First-principles data

| Crystal | Space group | System | Theory | Remark | Result |
|---|---|---|---|---|---|
| AlClF adspecies on the Al termination of Ni2Al3(10-11) | - | - | rev-vdW-DF2 | this method missed its lab check | formation energy (against Al(s), HCl(g), HF(g) and H2(g)) -3.62 eV |
| Ta2AlC | P63/mmc | K migration by the vacancy mechanism, on Al's site, paired with a vacancy of Al | RPBE on r²SCAN geometries | not checked against measurements; a lower resting form in this method isn't counted | solute-vacancy binding energy (positive if they attract) 0.45 eV |
| Si | Fd-3m | interstitial Na at the 90° Shockley partial, Burgers vector 1/6⟨112⟩, line along ⟨110⟩, glide plane (111), core structure: glide set, with the single-period reconstruction, one defect per 15.4 Å of line | dielectric-dependent r²SCAN hybrid on r²SCAN geometries | the same calculation in r2SCAN missed its lab check; the clean core has a lower form, which was corrected for | binding energy to the dislocation (positive if they attract, charge +1) 1.34 eV |
| elementary step SiH2Cl2* → SiHCl2* + H* on NiSi(111) (Ni/Si termination, Cl precoverage 6.9 nm⁻²) | - | slab cell with a surface area of 1.16 nm² | harmonic transition-state theory on r²SCAN+rVV10//rev-vdW-DF2 | the same calculation in rev-vdW-DF2 missed its lab check on clean surfaces' barriers; the layer rearranges into a higher form than its reference, and a lower one may exist | log10 of the backward rate constant in s⁻¹ (300 °C, per site at unit coverages) 7.4 |
| a single Cr adatom at an A step (with a square microfacet) of Ir(111) | - | - | PBEsol | - | energy at the step's foot relative to the terrace -1.276 eV |
| displacement of 2 H2O from [Ni(C2H8N2)2(H2O)2]²⁺(aq) by C2H8N2(aq) to form [Ni(C2H8N2)3]²⁺(aq) | - | ligand, in any protonation state: ethylenediamine | LC-ωPBE-D3(BJ)/SMD//B3LYP-D4 with no outer waters | the same calculation in ωB97M-V/SMD missed its lab check; the method's mean absolute error on like measurements is 10.4 log units | log10 of the binding constant at 25 °C 11.8 |
| HfSiO4 | I41/amd | P on Si's site next to a vacancy of Si, charge -3 | r2SCAN | - | Bader charge of O (mean over 2 atoms 2.6 Å from the defect's centre, the higher in value of 2 sorts there) -1.38 e; Bader charge of O (one atom 3.0 Å from the defect's centre) -1.18 e; Bader charge of O (one atom 3.2 Å from the defect's centre) -1.49 e; Bader charge of Hf (one atom 3.2 Å from the defect's centre) 2.70 e; Bader charge of O (one atom 3.5 Å from the defect's centre) -1.49 e; Bader charge of O (one atom 4.2 Å from the defect's centre) -1.18 e |
| bare rutile SnO2(110) | - | band of the antisymmetric Sn-O stretch of O bonded to Mo and three Sn (the higher in wavenumber of 2 such; one mode per cell) at the reacting site after the step MoO2Cl2 → MoO2Cl* + Cl*, 1.3 nm² per periodic cell | PBEsol | the product may have lower forms | mean length of the stretching bonds 2.114 Å |
| bare Cu(111) slab | - | C atom (in C6H14N; bonded to H, N and 2 C; one of 2 alike) of the adsorbed product of the step SiH3(NiPr2) → SiH3* + NiPr2*, at a coverage of 1.14/nm² | r²SCAN ΔSCF on r²SCAN+rVV10 geometries | its lab check passed, but had no case like this; the product may have lower forms | core-level C 1s binding energy (from the Fermi level, calibrated to one measured line) 285.07 eV |
| the aqueous conversion of [CoBr(H2O)5]²⁺ (octahedral, singlet) to [CoBr(H2O)5]²⁺ (octahedral, quintet) | - | - | r²SCAN-D4/SMD//B3LYP-D4 with no outer waters | not checked against measurements; a species may have a lower form | standard Gibbs energy change at 25 °C 11.8 kJ/mol |
| OH-terminated α-cristobalite SiO2(101) with 4.9 single Si-OH groups per nm² | - | band of the symmetric C-H stretch of CH3 bonded to C (4 modes per cell) at the reacting site after the step O-SiMe3* + [AlMe2(OiPr)]2 → O-Al2Me3(OiPr)2* + SiMe4 (earlier: SiMe3(NMe2) binds at O-H and loses NMe2 as HNMe2), 1.6 nm² per periodic cell | r²SCAN+rVV10 | such values missed their lab check in r2SCAN+rVV10; the product may have lower forms | harmonic wavenumber of the band's lowest mode 3011 cm-1; harmonic wavenumber of the band's highest mode 3021 cm-1; harmonic wavenumber (as seen by a field normal to the surface) 3019 cm-1; harmonic wavenumber (as seen by a field parallel to the surface) 3014 cm-1 |
| amorphous multicomponent oxide with In, Ga and Zn cations in a mole ratio of 2:1:3 | - | Zn atom (bonded to 4 O; 3.82 Å from the defect) at an O vacancy (charge 0; the missing O was bonded to 2 In, 1 Ga and 1 Zn; nearest metals In at 1.7 Å, Zn at 1.9 Å, Ga at 2.1 Å, In at 2.7 Å and Zn at 3.7 Å) | HSE06 on r²SCAN geometries | such values missed their lab check; a learned potential made the glass | quadrupole coupling C_Q of ⁶⁷Zn -22.9 MHz |
| monoclinic zirconia | No. 14 | Pd_Zr center, total magnetic moment 0 μB for q = -2 and 1 μB for q = -3 | DD-r²SCAN | from an extrapolated curve; such barriers missed their lab check, and real ones can be far lower | classical capture barrier from the configuration-coordinate curves (electron capture at charge -2) 0.01 eV |
| h-boron nitride | No. 194 | Al_B–N_B complex, at the measured lattice, charge +1, spin 1/2, about C1 symmetry, nucleus: N with 1 N at 1.34 Å, 1 B at 1.46 Å and 1 Al at 1.80 Å, 1.34 Å from the atom with the most spin | r²SCAN on HSE06 geometries | in a test radical the isotropic part was over 25% off the all-electron value | isotropic ¹⁴N hyperfine coupling a 7.31 MHz; axial ¹⁴N hyperfine coupling b (A∥ = a + 2b) 7.98 MHz |
| cubic indium oxide | - | Na_In center, at the In site with 6 O neighbors (average distance 2.19 Å), spin moment 1 μB in the +1 charge state and 0 μB in the 0 charge state | DD-r²SCAN | the same atoms are lower as another defect; the host also self-traps holes; such values missed their lab check | vertical emission energy if radiative (hole capture at charge 0) 0.25 eV; vertical photoionization energy (hole release from charge +1) 2.26 eV |
| HfZrO4 | Pc | C on O's site next to Y on Zr's site, polar orthorhombic phase, Hf and Zr in alternate (001) planes, charge -1, on the O site with 2 Hf at 2.13 to 2.25 Å and 2 Zr at 2.13 to 2.26 Å, atom: C with 1 O at 1.59 Å, 2 Hf at 2.11 to 2.32 Å, 1 Zr at 2.12 Å and 1 Y at 2.45 Å, part of the defect | r²SCAN ΔSCF | such values missed their lab check | core-level C 1s binding-energy shift (relative to C on O's site at charge -2) 2.55 eV; initial-state part of the C 1s shift (relative to C on O's site at charge -2) 2.23 eV; final-state (screening) part of the C 1s shift (relative to C on O's site at charge -2) 0.32 eV |
| the reactant complex of the gas-phase protolysis Ta(OH)2I3 + H2O → Ta(OH)3I2 + HI | - | singlet | ωB97X-D3(BJ) | - | entropy at 298 K and 1 bar relative to the separated reactants -133.3 J/(mol K); total Hirshfeld charge on the first reactant's atoms -0.18 e |
| amorphous indium-gallium oxide (2:1 In:Ga) | - | H atom (neighbours In at 1.79 Å (which has 5 O), In at 1.80 Å (5 O); nearest O at 2.39 and 2.53 Å) at interstitial H (charge -1; as H on metal; nearest metals In at 1.8 Å, In at 1.8 Å, Ga at 3.0 Å, Ga at 3.1 Å and In at 3.3 Å) | r2SCAN | such values missed their lab check, which had only other elements; a learned potential made the glass; usually not the lowest form at this charge | quadrupole coupling C_Q of ²H 0.088 MHz; field-gradient asymmetry η 0.15 |
| amorphous indium-gallium oxide (1:2 In:Ga) | - | O atom (bonded to 1 In and 2 Ga; 3.44 Å from the defect) at interstitial H (charge +1; as a hydroxyl; nearest metals Ga at 2.4 Å, Ga at 2.4 Å, Ga at 3.0 Å, Ga at 3.1 Å and In at 3.4 Å) | r2SCAN | such values missed their lab check; a learned potential made the glass | quadrupole coupling C_Q of ¹⁷O -5.12 MHz; field-gradient asymmetry η 0.68 |
| α-Al2O3 | R-3c | Ga on Al's site next to interstitial H, charge 0, spin 1/2, about C3 symmetry, nucleus: Al with 6 O at 1.85 to 1.99 Å, 2.79 Å from the atom with the most spin, mean of 6 alike | PBEsol on HSE06 geometries | this charge is never the stable one; the isotropic part lacks core polarization | isotropic ²⁷Al hyperfine coupling a -2.95 MHz; axial ²⁷Al hyperfine coupling b (A∥ = a + 2b) 0.61 MHz |
| S adatom on the Al-terminated NiAl(100) surface | - | S coverage 1.5 atoms/nm², lowest-energy site | RPBE on rescaled rev-vdW-DF2 geometries | the same calculation in rev-vdW-DF2 missed its lab check on pure metals; the clean slab may be magnetic | adsorption energy (S taken from gaseous H2S minus H2, negative if exothermic) -1.88 eV |
| hafnium oxide (HfO2) | No. 29 | S–vacancy pair moving on the O sublattice, path: the lowest for long-range travel along one line, charge 0 | HSE06 | a rival form or path lies close; not checked against measurements | migration volume (positive if pressure raises the barrier) 12.0 Å³; slope of the migration barrier with tensile biaxial strain in the (001) plane -117 meV/%; slope of the migration barrier with tensile strain under uniaxial stress along [100] -21 meV/% |
| Lu-doped polar orthorhombic Hf0.5Zr0.5O2 (Pca2₁) with Lu on 6.25% of cation sites and charge-compensating vacancies on 1.56% of O sites | - | (111) layer under equibiaxial strain of -2%, one Hf15Zr15Lu2O63 special quasi-random cell, domain-wall-free switching with interchange of spacer and polar sublayers | PBEsol | the same calculation in r2SCAN+rVV10 missed its lab check; real films switch at far lower fields | intrinsic coercive field from the path's steepest slope (forward) 8.7 MV/cm; intrinsic coercive field from the path's steepest slope (backward) 7.3 MV/cm |
| wet-etch step in which H3PO4 in water breaks the Si-N bond of the SiBN cluster model SiF3-NHBH2 | - | 3 additional explicit H₂O, etchant at 1 mol L⁻¹, associative reaction path | ωB97M-V/SMD//B3LYP-D4 | this method missed its lab check; in ωB97M-V/SMD it lies below a neighboring minimum, so is no barrier from that side | Gibbs energy of the third transition state relative to the separated reactants (Si-N breaks, 25 °C) 29.7 kJ/mol |